{"formula": "Al2BaSe2Te2", "sg": "Cccm", "case": "ε_[100] = -2%, uniaxial", "xc": "PBEsol", "frequency of the lowest Γ-point optical mode (negative values denote imaginary frequencies) [cm⁻¹]": 24.67, "mean high-frequency relative permittivity": 6.395, "long-wavelength index of refraction (isotropic average)": 2.529}
{"formula": "MoIr3", "sg": "P63/mmc", "case": "+2.4% biaxial strain in the (11-20) plane, other dimensions held", "xc": "LDA", "density of states within about 0.2 eV of the Fermi energy [states/eV per atom]": 0.655}
{"formula": "Al3P2As", "sg": "Cm", "xc": "MACE-MPA-0 (machine-learned potential)", "bulk modulus K [GPa]": 93}
{"formula": "Hf2FeCu", "sg": "Fm-3m", "xc": "r2SCAN", "magnetic moment per atom [μB/atom]": 0.1}